Compound & Symmetry & Case & Method & Remark & m$_{e}$* [m₀] \\
\hline
HfZrSi$_{2}$O$_{8}$ & I$\bar{4}$m2 & -2.4% uniaxial strain along [100] & GLLB-SC & - & 2.12 \\
ScGaAlN$_{3}$ & P3m1 & +5.4% shear strain between [1-100] and [11-20] & GLLB-SC & - & 0.53 \\
Zn2HfSnO6 & R3 & +1.6% biaxial strain in the (11-20) plane & DFT (PBE) & - & 0.28 \\
MgGeAs$_{2}$ & I$\bar{4}$2d & - & WC & - & 0.05 \\
CdGa$_{2}$O$_{4}$ & Cc & - & DFT (PBEsol) & - & 0.20 \\
BaCO$_{3}$ & Pnma & - & DFT (PBE) & - & 0.59 \\
monoclinic ZrO$_{2}$ & - & -3% biaxial strain in the (001) plane & DFT (PBEsol) & - & 1.93 \\
HfSO5 & Pnma & - & DFT (PBE) & - & 0.93 \\
Ge2SbScTe5 & P3m1 & - & SCAN & - & 0.29 \\
YScO$_{3}$ & R$\bar{3}$c & - & WC & - & 0.63 \\
Lu4PO4Cl & C2/m & - & DFT (PBE) & - & 0.34 \\
SnZnSi$_{2}$O$_{6}$ & C2/c & - & rSCAN & doubtful & 1.17 \\
BaSr$_{2}$Ti$_{2}$SnO$_{9}$ & P3m1 & +1% biaxial strain in the (11-20) plane & DFT (PBE) & doubtful & 1.34 \\
Zn$_{4}$Te$_{3}$S & Cc & P1 order with 42% unlike pairs & PW91 & - & 0.09 \\
CsNbWO$_{6}$ & Imma & +4.5% biaxial strain in the (100) plane & DFT (PBE) & - & 0.83 \\
BaPbF$_{4}$ & P4/nmm & - & PBE+D3(BJ) & - & 0.61 \\